Computed values

* AlN in the zinc blende structure with hafnium occupying 8.33% of the cation sites and carbon 8.33% of the anion sites, fully relaxed, single Al44Hf4C4N44 SQS: LDA (remark: not checked against measurements) energy relative to the wurtzite phase 71.2 meV per formula unit
* halite-structured Al0.75Sc0.25N with a cation-site Ca occupancy of 12.5% and compensating nitrogen vacancies making up 4.17% of the N sublattice, fully relaxed, single Al30Sc12Ca6N46 SQS: r²SCAN+rVV10 (remark: this method missed its lab check) energy relative to the wurtzite phase 113.3 meV per formula unit
* zinc blende Al0.67Sc0.33N with Ca on 8.33% of the cation sites and O on 8.33% of the anion sites, stress-free, one quasi-random Al28Sc16Ca4N44O4 cell: r2SCAN (remark: not checked against measurements) energy relative to the wurtzite phase 138.3 meV per formula unit
* zinc blende Ga0.75Sc0.25N doped with 12.5% In on the cation sites, fully relaxed, single Ga30Sc12In6N48 SQS: r2SCAN (remark: not checked against measurements) energy relative to the wurtzite phase 50.3 meV per formula unit
* cubic (B1) Al0.75Sc0.25N with 2.08% cation-site Zn and 2.08% anion-site O substitution, fully relaxed, single Al35Sc12ZnN47O SQS: r2SCAN (remark: the same calculation in r2SCAN+rVV10 missed its lab check) energy relative to the wurtzite phase 210.4 meV per formula unit
* layered hexagonal AlN alloyed with Mg and Hf (25% and 25% of the cation sublattice, respectively), flat layers imposed, fully relaxed, single Al24Mg12Hf12N48 SQS: PBEsol (remark: not checked against measurements) energy relative to the wurtzite phase 5.4 meV per formula unit
* zinc blende Al0.83Sc0.17N doped with 2.08% In on the cation sites, fully relaxed, single Al39Sc8InN48 SQS: r²SCAN+rVV10 (remark: not checked against measurements) energy relative to the wurtzite phase 70.5 meV per formula unit
* rock salt-type AlN:In (33.3% of cations), fully relaxed, single Al32In16N48 SQS: PBEsol (remark: the same calculation in r2SCAN+rVV10 missed its lab check) energy relative to the wurtzite phase 469.3 meV per formula unit
* nonpolar layered hexagonal Al0.67Sc0.33N in which the layers are held flat, magnesium substitutes for 6.25% of the cations and 2.08% of the nitrogen sites are left empty to compensate, fully relaxed, single Al29Sc16Mg3N47 SQS: LDA (remark: not checked against measurements) energy relative to the wurtzite phase 19.3 meV per formula unit
* layered hexagonal phase of GaN with an ytterbium cation fraction of 33.3%, constrained to stay flat, fully relaxed, single Ga32Yb16N48 SQS: PBEsol (remark: not checked against measurements) energy relative to the wurtzite phase 218.8 meV per formula unit
* layered hexagonal AlN alloyed with Mg and Ti (16.7% and 16.7% of the cation sublattice, respectively), flat layers imposed, fully relaxed, single Al32Mg8Ti8N48 SQS: r²SCAN+rVV10 (remark: not checked against measurements) energy relative to the wurtzite phase 72.9 meV per formula unit
* cubic (B1) Al0.75Sc0.25N with 2.08% cation-site Mg and 2.08% anion-site O substitution, fully relaxed, single Al35Sc12MgN47O SQS: r2SCAN (remark: the same calculation in r2SCAN+rVV10 missed its lab check) energy relative to the wurtzite phase 192.5 meV per formula unit
* rock salt-type Al0.83Sc0.17N:Y (2.08% of cations), fully relaxed, single Al39Sc8YN48 SQS: PBEsol (remark: the same calculation in r2SCAN+rVV10 missed its lab check) energy relative to the wurtzite phase 134.5 meV per formula unit
* zinc blende AlN with Be on 4.17% of the cation sites and Hf on 4.17% of the cation sites, stress-free, one quasi-random Al44Be2Hf2N48 cell: r²SCAN+rVV10 (remark: not checked against measurements) energy relative to the wurtzite phase 62.0 meV per formula unit
* zinc blende ZnO doped with 41.7% Be on the cation sites, fully relaxed, single Zn28Be20O48 SQS: LDA (remark: not checked against measurements) energy relative to the wurtzite phase -13.2 meV per formula unit
* layered hexagonal phase of GaN with a lutetium cation fraction of 41.7%, constrained to stay flat, fully relaxed, single Ga28Lu20N48 SQS: r2SCAN (remark: not checked against measurements) energy relative to the wurtzite phase 186.2 meV per formula unit